crystal, space group, method, remark, net magnetization [μB per atom]
Li5GeS2, "P-3m1, trigonal", r²SCAN+rVV10, -, 0.00
intermetallic Li2MgPd2, "I4/mmm, tetragonal", r2SCAN, -, 0.00
Ca2HfSiO6, "P21/c, monoclinic", r2SCAN, -, 0.00
In2GeTe6, C2/c, r²SCAN+rVV10, -, 0.00
ordered ZrSiTe0.5Se0.5, "P4mm, tetragonal", r2SCAN, -, 0.00
NdBi15SbOSe10, "Pm, monoclinic", r²SCAN+rVV10, 4f moments left out, 0.00
V5W3Re10Al2, I4/mmm, r2SCAN, -, 0.00
Li2B3C2N, "Cmcm, orthorhombic", r2SCAN, -, 0.00
BeCd7SnSi7As12P4, "P1, triclinic", HSEsol, -, 0.00
MnP-type RhGe, -, revTPSS, -, 0.00
beryllium platinum bromide BePtBr6, "P1, triclinic", r2SCAN, -, 0.00
magnesium hafnium nitride MgHf3N4, "Pm-3m, cubic", r2SCAN, -, 0.00